Calculated properties

We ran ωB97M-V on a saddle from the learned potential OrbMol-v2 on the gas-phase ligand-exchange reaction SiCl(CH2CH3)(CH3)2 + Zn(C2H5)2 → SiCl(CH2CH3)2(CH3) + Zn(C2H5)(CH3) (remark: not checked against measurements; DFT didn't confirm this saddle) and found that its Eel(TS) − ΣE_el(isolated reactants) for the singlet path is 163.8 kJ/mol.